Formula & Symmetry & Case & Method & Remark & Result \\
\hline
Ba2WAlO6 & I4/mmm & neutral Ba vacancy, 30-atom cell & r2SCAN & - & density of states within about 0.4 eV of the Fermi level 0.345 states/eV per atom \\
HfZr$_4$C$_5$ (hafnium zirconium carbide) & C2/m, #12 & - & r2SCAN & - & lattice constant a 5.753 Å; lattice constant b 3.322 Å; lattice constant c 13.70 Å \\
LiF2H & P63/mmc & neutral Li vacancy, 32-atom cell, from the pure elements & r2SCAN & - & defect formation energy 8.0 eV \\
Y$_6$ZnTe$_2$ (yttrium zinc telluride) & P-62m, #189 & Se$_\text{Te}$, substituted fraction x = 1/6 & PBEsol & - & substitution energy -0.2 eV \\
LaZnNiGe$_2$ (lanthanum zinc nickel germanide) & I-4m2, #119 & (100) slab, 8.3 Å thick film & PET-OMat-S (machine-learned potential) & - & surface energy 1.1 J/m2 \\
TiS$_2$ (titanium sulfide) & I4$_1$/amd, #141 & Fe$_\text{Ti}$, substituted fraction x = 1/8 & HSE06 & doubtful: the moment doesn't fit the electron count, so bands are partly filled on this k-mesh & theoretical gap between filled and empty levels 0.000 eV; net spin moment of the cell 1.5 μB; largest spin moment on one atom 1.930 μB \\
Ta3Sn & Pm-3n & Pb substituting for Ta, 1 in 24 & r2SCAN & - & substitution energy 1.7 eV \\
Mg$_2$Au$_4$AgAl intermetallic & R-3m, #166 & (11-20) slab, 4.5 Å thick film & HSEsol & - & theoretical band gap 0.0 eV \\
Au$_3$Ag$_3$Al$_2$ intermetallic & P-62m, #189 & neutral Au$_\text{Ag}$, cell size N$_{atoms}$ = 24 & r2SCAN & - & density of states within about 0.4 eV of the Fermi level 0.207 states/eV per atom \\
LaRhGe & C2/m & - & r2SCAN+SOC & - & energy of formation -0.9 eV/atom \\
FeF$_3$ (iron fluoride) & I4$_1$/amd, #141 & Co$_\text{Fe}$, substituted fraction x = 1/8 & r2SCAN+rVV10 & - & substitution energy 1.8 eV \\
CsCl-type RuV & - & W$_\text{V}$, substituted fraction x = 1/16 & TM & doubtful: it includes the strain energy of another functional's geometry & substitution energy 1.1 eV \\
Ni$_3$Sn$_2$ intermetallic & R-3m, #166 & (10-11) slab, 4.4 Å thick film & HSE06 & - & density of states within about 0.2 eV of the Fermi level 0.726 states/eV per atom \\
In$_4$GaAs$_5$ (indium gallium arsenide) & I-4, #82 & - & PBEsol & - & energy of formation -0.2 eV/atom \\
SnZnSe2 & Pmmn & neutral Sn-on-Zn antisite, 32-atom cell & vdW-DF-cx & - & theoretical widest gap near the Fermi level 0.242 eV; theoretical gap between filled and empty levels 0.242 eV \\
HfCrFeAl intermetallic & F-43m, #216 & (110) slab, 4.3 Å thick film & LDA & - & work function 4.0 eV \\